Simulation summary

Within GGA-PBEsol, a neutral Zn vacancy in MgZnGe2O6 (R3) (40-atom cell) is found to have a net spin moment of the cell of 2.001 μB and a largest spin moment on one atom of 0.202 μB.
Within PW91, B_Si in SnGe₃Si₂N₈ (Imm2) (site fraction 1/4) is found to have a net spin moment of the cell of 0.998 μB.
Within rev-vdW-DF2, Cu_Mg (site 1 of 2) in Mg₂CdSnO₄ (Pm) (site fraction 1/8) (remark: doubtful) is found to have a net spin moment of the cell of 0.455 μB and a largest spin moment on one atom of 0.208 μB.
Within GGA-PBEsol, Ag substituting for Cd in CdZnO2 (R3m) (1 in 7) is found to have a net spin moment of the cell of 1.074 μB and a largest spin moment on one atom of 0.257 μB.
Within GGA-PBE, neutral V_Si in GeSiO₄ (C2) (36-site supercell) is found to have a net spin moment of the cell of 2 μB and a largest spin moment on one atom of 0.824 μB.
Pb_In (site 1 of 2) in AgCuIn₂Te₄ (I-4) (site fraction 1/8) was studied in TPSS (remark: doubtful), where its net spin moment of the cell equals 0.498 μB and its largest spin moment on one atom equals 0.045 μB.
Neutral V_Ag in LiAgTa₂O₆ (R3) (40-site supercell) was studied in GGA-PBEsol, where its net spin moment of the cell equals 1.001 μB and its largest spin moment on one atom equals 0.159 μB.
Within GGA-PBEsol, neutral V_Cr (site 3 of 4) in Cr₄S₃Se₃ (R3) (30-site supercell) (remark: doubtful: the moment doesn't fit the electron count, so bands are partly filled on this k-mesh) is found to have a net spin moment of the cell of 1.287 μB and a largest spin moment on one atom of 2.626 μB.
Ga_Si in HfSiN₂O (P2₁) (site fraction 1/6) was studied in r2SCAN+D3(BJ), where its net spin moment of the cell equals 1 μB and its largest spin moment on one atom equals 0.428 μB.
Within PBE+D3(BJ), Re_Mo (site 3 of 3) in WMo₃S₈ (Pmm2) (site fraction 1/6) (remark: doubtful) is found to have a net spin moment of the cell of 0.142 μB and a largest spin moment on one atom of 0.060 μB.
Within GGA-PBEsol, neutral V_In in InGaS₂ (Pmn2₁) (32-site supercell) (remark: doubtful: the moment doesn't fit the electron count, so bands are partly filled on this k-mesh) is found to have a net spin moment of the cell of 0.629 μB and a largest spin moment on one atom of 0.147 μB.
Within GGA-PBEsol, neutral V_Ni in NiCu (P4/nmm) (32-site supercell) (remark: doubtful) is found to have a net spin moment of the cell of 5.878 μB.
Within GGA-PBEsol, Ti_Ga in Cs₂LiGaH₄F₂ (C2/m) (site fraction 1/4) is found to have a net spin moment of the cell of 1 μB and a largest spin moment on one atom of 0.547 μB.
Within GGA-PBE, neutral V_Al (site 2 of 3) in GaAl₃O₆ (R3) (40-site supercell) is found to have a net spin moment of the cell of 3 μB and a largest spin moment on one atom of 0.352 μB.
Ru substituting for Ti (site 2 of 2) in BaSr2Ti3O9 (P-3m1) (1 in 6) was studied in GGA-PBEsol (remark: doubtful), where its net spin moment of the cell equals 0.500 μB and its largest spin moment on one atom equals 0.248 μB.
Within LDA, O_F in ScHF₂ (P4/mmm) (12.5% O substitution) (remark: doubtful) is found to have a net spin moment of the cell of 0.200 μB and a largest spin moment on one atom of 0.071 μB.
Within GGA-PBEsol, neutral V_Ba (6-fold site) in Ba₃Mn₂O₈ (R-3m) (26-site supercell) is found to have a net spin moment of the cell of 6 μB and a largest spin moment on one atom of 1.479 μB.
Within GGA-PBEsol, neutral V_Si in Ge₃Si₃N₈ (R3) (28-site supercell) is found to have a net spin moment of the cell of 4 μB and a largest spin moment on one atom of 0.485 μB.
A neutral N interstitial in β-Si3N4 (P63/m) (28-atom cell) was studied in GGA-PBEsol, where its net spin moment of the cell equals 1 μB.
La_Ba (site 3 of 3) in Ba₄Nb₂O₉ (P6₃/m) (site fraction 1/8) was studied in GGA-PBEsol (remark: doubtful), where its net spin moment of the cell equals 0.255 μB and its largest spin moment on one atom equals 0.031 μB.
Neutral V_Br in CrOBr (Pmmn) (24-site supercell) was studied in LDA, where its net spin moment of the cell equals 25 μB and its largest spin moment on one atom equals 3.491 μB.
Neutral Bᵢ in B₄NP₃ (Pmm2) (32-site supercell) was studied in GGA-PBEsol (remark: doubtful: the moment doesn't fit the electron count, so bands are partly filled on this k-mesh), where its net spin moment of the cell equals 0.879 μB and its largest spin moment on one atom equals 0.222 μB.
Al_Mg (next to 1 S and 3 Te) in Mg₃S₂Te (P3m1) (site fraction 1/12) was studied in GGA-PBE (remark: doubtful), where its net spin moment of the cell equals 0.214 μB and its largest spin moment on one atom equals 0.011 μB.
Within GGA-PBEsol, neutral V_Fe in L12-ordered Fe₃Pt (32-site supercell) (remark: doubtful) is found to have a net spin moment of the cell of 65.2 μB.